At the r²SCAN+rVV10 level, Ga<sub>2</sub>Te<sub>3</sub> in I-42d shows a D<sub>calc</sub> of 5.62 g cm⁻³, a formation energy with respect to competing phases of 14 meV per atom and a cohesive energy (E<sub>coh</sub>) of 3.08 eV atom⁻¹. As measured, Ga2Te3 (F-43m) has a cohesive energy of 3.04 eV per atom (heats of formation). As measured, Ga2Te3 (cubic, F-43m) has a density of 5.57 g/cm³ (298 K). At the r²SCAN+rVV10 level, ScZr<sub>3</sub>Sb<sub>2</sub>Te<sub>2</sub> in P-3m1 (spin-unpolarized) shows a D<sub>calc</sub> of 6.78 g cm⁻³, a cohesive energy (E<sub>coh</sub>) of 5.05 eV atom⁻¹ and a total density of states (TDOS) at E<sub>F</sub> of 0.848 per eV per atom. According to r2SCAN, hexagonal WC in P-6m2 has a D<sub>calc</sub> of 15.61 g cm⁻³, a formation energy with respect to competing phases of -172 meV per atom, a cohesive energy (E<sub>coh</sub>) of 7.97 eV atom⁻¹ and a total density of states (TDOS) at E<sub>F</sub> of 0.14 per eV per atom. As measured, it has a density of 15.5 g/cm³ (hexagonal) and a cohesive energy of 8.31 eV per atom (hexagonal, atomization energy from thermochemical data at 298 K). According to r2SCAN, BeAs in Cmcm has a D<sub>calc</sub> of 3.92 g cm⁻³, a cohesive energy (E<sub>coh</sub>) of 3.43 eV atom⁻¹ and a total density of states (TDOS) at E<sub>F</sub> of 0.066 per eV per atom. According to r2SCAN, TiW in C2/m has a D<sub>calc</sub> of 11.74 g cm⁻³, a formation energy with respect to competing phases of 90 meV per atom, a cohesive energy (E<sub>coh</sub>) of 6.29 eV atom⁻¹ and a total density of states (TDOS) at E<sub>F</sub> of 0.99 per eV per atom. At the PBEsol level, WAl in P4/nmm shows a D<sub>calc</sub> of 11.50 g cm⁻³, a formation energy with respect to competing phases of 23 meV per atom and a total density of states (TDOS) at E<sub>F</sub> of 0.45 per eV per atom. According to rev-vdW-DF2, Ca<sub>3</sub>Y<sub>3</sub>Bi<sub>2</sub>Te<sub>4</sub> in P-3m1 has a D<sub>calc</sub> of 5.88 g cm⁻³, a formation energy with respect to competing phases of 4 meV per atom and a total density of states (TDOS) at E<sub>F</sub> of 0.21 per eV per atom. According to r²SCAN+rVV10, ordered GeSe<sub>0.5</sub>S<sub>0.5</sub> in P2<sub>1</sub> has a D<sub>calc</sub> of 4.23 g cm⁻³, a cohesive energy (E<sub>coh</sub>) of 3.71 eV atom⁻¹ and a total density of states (TDOS) at E<sub>F</sub> of 0.042 per eV per atom. According to r2SCAN, CaMgAg<sub>4</sub> in F-43m has a D<sub>calc</sub> of 6.68 g cm⁻³, a formation energy with respect to competing phases of 31 meV per atom, a cohesive energy (E<sub>coh</sub>) of 2.74 eV atom⁻¹ and a total density of states (TDOS) at E<sub>F</sub> of 0.47 per eV per atom. According to r²SCAN+rVV10, Hf<sub>3</sub>TeSe<sub>5</sub> in P31m has a D<sub>calc</sub> of 7.38 g cm⁻³, a formation energy with respect to competing phases of 7 meV per atom and a cohesive energy (E<sub>coh</sub>) of 5.45 eV atom⁻¹. According to r2SCAN, fluorite-type CuAl<sub>2</sub> in Fm-3m has a D<sub>calc</sub> of 4.14 g cm⁻³, a formation energy with respect to competing phases of -51 meV per atom, a cohesive energy (E<sub>coh</sub>) of 3.90 eV atom⁻¹ and a total density of states (TDOS) at E<sub>F</sub> of 0.27 per eV per atom. Experiment gives CuAl2 (I4/mcm) a density of 4.35 g/cm³. According to r2SCAN, Ba<sub>6</sub>V<sub>4</sub>SeS<sub>15</sub> in R3c has a D<sub>calc</sub> of 3.41 g cm⁻³, a formation energy with respect to competing phases of 20 meV per atom and a cohesive energy (E<sub>coh</sub>) of 4.67 eV atom⁻¹. According to r2SCAN, Hf in Im-3m (no spin) has a D<sub>calc</sub> of 13.44 g cm⁻³, a cohesive energy (E<sub>coh</sub>) of 6.22 eV atom⁻¹ and a total density of states (TDOS) at E<sub>F</sub> of 1.782 per eV per atom. Experimentally, Hf (bcc, Im-3m) has a density of 12.61 g/cm³ (2273 K). Experimentally, Hf (hexagonal, P63/mmc) has a cohesive energy of 6.44 eV per atom. At the r²SCAN+rVV10 level, alpha-PbO2 in Pbcn shows a D<sub>calc</sub> of 9.79 g cm⁻³, a formation energy with respect to competing phases of -57 meV per atom, a cohesive energy (E<sub>coh</sub>) of 3.96 eV atom⁻¹ and a total density of states (TDOS) at E<sub>F</sub> of 0.02 per eV per atom. In experiments on it, the density is 9.8 g/cm³ (α, columbite, X-ray density). In experiments on PbO2 (P42/mnm), the cohesive energy is 3.34 eV per atom (heats of formation). At the r²SCAN+rVV10 level, Bi<sub>2</sub>(CO<sub>3</sub>)<sub>3</sub> in R3m shows a D<sub>calc</sub> of 6.19 g cm⁻³, a formation energy with respect to competing phases of 50 meV per atom and a cohesive energy (E<sub>coh</sub>) of 5.23 eV atom⁻¹. At the r²SCAN+U level, Li2CrO3 in C2/m shows a D<sub>calc</sub> of 3.83 g cm⁻³ and a formation energy with respect to competing phases of 35 meV per atom.